| formula | symmetry | case | theory | remark | result |
|---|---|---|---|---|---|
| Fe$_{2}$O$_{3}$CF$_{4}$ | P2$_{1}$/c | - | r²SCAN+U+rVV10 | - | shear elastic modulus 22 GPa; Young's modulus of elasticity 53 GPa |
| SiS$_{2}$ | P$\bar{4}$m2 | bands: hse06, direction: fastest, kelvin: 300, field: 100, length: 50 | ensemble Monte Carlo (on r²SCAN's valleys corrected by HSE06) | - | Monte Carlo electron mobility along the field 250 cm²/Vs |
| Pb$_{3}$Ge$_{10}$Te$_{10}$S$_{3}$ | R3 | temperature: 300, bands: hse06, carriers: holes, doping: 19 | phonons at Γ and the response to a field (r²SCAN+rVV10) | - | ε$_{s}$ (AMSET input) 59.0; effective polar optical phonon energy 19 meV |
| PtSiS | P2$_{1}$3 | start: r²SCAN | GW (G0W0@r²SCAN) | - | theoretical bandgap 2.00 eV |
| Mo$_{2}$C$_{8}$O$_{2}$NCl$_{4}$ | Amm2 | - | r²SCAN+rVV10 | - | average volume per atom 14.1 Å^3/atom |
| Nb$_{4}$PbO$_{6}$ | P4/mmm | - | DFT-r2SCAN | - | theoretical density 7.88 g/cc; energy above the convex hull of competing phases 135 meV atom⁻¹; cohesive energy of the solid 6.36 eV/atom; density of states at the Fermi level 0.21 per eV per atom |
| Be$_{4}$MgSe$_{5}$ | I$\bar{4}$ | - | DFT-r2SCAN | - | theoretical minimum direct band gap 3.69 eV |
| Be$_{3}$HgTe$_{4}$ | I$\bar{4}$2m | - | HSEsol | without LO-TO splitting | ω$_{max}$(Γ) 511 cm^-1 |
| Sn$_{2}$GaBr$_{5}$ | I4/mcm | (111) face | r²SCAN+rVV10 | perhaps lowered by a distortion | E$_{surf}$ 0.22 J/m² |
| ScCu$_{2}$O$_{4}$ | C2/c | - | Boltzmann equation in r²SCAN+U | without scattering by spins | κ$_{lat}$ anisotropy ratio (max/min) at 300 K from BTE calculations using r2SCAN with a Hubbard U correction 1.39; lowest directional κ$_{L}$ at 300 K (r2SCAN+U, phonon BTE) 11.42 W/(m K); κ$_{l}$,avg at T = 300 K from r²SCAN+U 13.2 W/(m K) |
| ScYO$_{3}$ | Ibca | - | DFT-r2SCAN | - | ΔE$_{f}$ -3.83 eV/atom |
| RuMgGdB$_{6}$ | P2/m | - | DFT-r2SCAN | the magnetic order is undecided | total magnetic moment per atom 0.77 μ_B/atom |
| Sn$_{2}$Ba$_{4}$CsSb$_{3}$O$_{16}$ | P4/mmm | temperature: 300 | Boltzmann equation in PET-MAD, on a structure that the potential relaxed and DFT didn't | - | average lattice thermal conductivity at 300 K from the Boltzmann transport equation with a machine-learned potential 3.07 W/(m K); largest eigenvalue of the κ$_{l}$ tensor at 300 K (MLIP + BTE) 4.33 W/(m K); MLIP-BTE phonon thermal conductivity at 300 K, minimised over all directions 0.55 W/(m K); κ$_{L}$,max/κ$_{L}$,min at 300 K (MLIP, BTE) 7.90; κ$_{L}$,avg (300 K, isotopically pure, BTE, MLIP) 3.09 W/(m K); average fractional linewidth Γ/ω at T = 300 K from the phonon BTE with an ML potential 3.02 % |
| BeB$_{2}$O$_{4}$ | Pna2$_{1}$ | - | DFT-r2SCAN | - | theoretical minimum direct band gap 9.20 eV |
| pyrite-type PtP2 | Pa-3 | - | DFT-HSE06 | - | total magnetic moment per atom 0.00 μ_B/atom |
| Hf$_{2}$LiS$_{4}$ | Fd$\bar{3}$m | - | DFT-r2SCAN | - | theoretical density 5.65 g/cc; energy above the convex hull of competing phases -2 meV atom⁻¹; cohesive energy of the solid 5.50 eV/atom; density of states at the Fermi level 0.49 per eV per atom |
| Tl2SrSb4Si4O20 | Pc | (120) surface | r²SCAN+rVV10 | may be polar | E$_{surf}$ 1.32 J/m² |
| AlMgRbP$_{2}$ | P2/m | - | DFT-HSE06 | - | theoretical minimum direct band gap 2.08 eV; theoretical density 2.69 g/cc; energy above the convex hull of competing phases -24 meV atom⁻¹ |
| LuSb3O6 | Pc | - | DFT-r2SCAN | - | shear elastic modulus 30 GPa; Young's modulus of elasticity 71 GPa |
| Cs4CoTiO6 | Amm2 | - | r²SCAN+U | - | theoretical density 4.42 g/cc; energy above the convex hull of competing phases 32 meV atom⁻¹ |
| Ag$_{2}$TeO$_{3}$ | P2$_{1}$/c | - | DFT-r2SCAN | without LO-TO splitting | ω$_{max}$(Γ) 707 cm^-1 |
| Sc$_{4}$AsS$_{3}$ | I4/mmm | - | DFT-r2SCAN | - | bulk modulus 101 GPa |
| Mn$_{2}$AgLaSr$_{3}$O$_{9}$ | P3 | - | r²SCAN+U | - | bulk modulus 121 GPa |
| Nb$_{2}$TaN$_{4}$ | I4/mmm | - | DFT-PBEsol | - | ΔE$_{f}$ -1.17 eV/atom |
| ThPt15In2Sn2 | P2/m | - | DFT-r2SCAN | - | theoretical density 17.95 g/cc; energy above the convex hull of competing phases 27 meV atom⁻¹; cohesive energy of the solid 5.67 eV/atom; density of states at the Fermi level 0.47 per eV per atom |
| IrFeGd$_{2}$B$_{4}$ | P2$_{1}$/m | - | r²SCAN+rVV10 | - | average volume per atom 12.3 Å^3/atom |
| AgZn2GaSe4 | I-4 | - | DFT-r2SCAN | - | ΔE$_{f}$ -0.67 eV/atom |
| Ta$_{2}$Zn$_{3}$N$_{3}$ | R$\bar{3}$m | (01$\bar{1}$2) face | DFT-r2SCAN | - | work function Φ 4.06 eV |
| Sr2YN2 | P-3m1 | pair: Sr Y | a learned potential | - | ML-potential energy change for the most favourable interchange of two atoms (ML-relaxed cells, not DFT-relaxed) 0.81 eV; lowest alternative site-ordering energy with the crystal as zero, by MLIP on cells optimised with the MLIP and not DFT (smallest cells, or any cell when clearly below zero) 162 meV atom⁻¹ |
| MgGe3Se6 | R3 | - | r²SCAN+rVV10 | - | bulk modulus 34 GPa |
| Mg$_{2}$CaBa$_{2}$As$_{2}$F$_{4}$ | I4/mmm | wavelength: 193 | DFT-HSE06 | - | 193 nm refractive index calculated with the HSE06 hybrid functional 1.17; birefringence at 193 nm from the HSE06 band structure 0.253 |
| AlNb$_{6}$Sb | Pm$\bar{3}$ | - | DFT-PBEsol | - | average volume per atom 17.5 Å^3/atom |